{"compound": "InGaZnO4 in the amorphous state", "system": "20 O atoms (those within 4 Å of the defect) at an O vacancy holding one H (charge -1; as H on metal; the missing O was bonded to 1 In and 3 Zn; nearest metals In at 1.4 Å, Zn at 2.2 Å, Zn at 2.4 Å, Zn at 3.0 Å and In at 3.2 Å)", "method": "r²SCAN", "remark": "not checked against measurements; a learned potential made the glass; metals trap two of the electrons, and in HSE06 such forms are almost never as stable as charge +1; includes a lasting rearrangement of the glass; without the cell's charged background, about 0.2 eV higher per unit of positive charge", "mean O 1s binding energy shift in the initial-state approximation, relative to the same atoms without the defect [eV]": -0.10}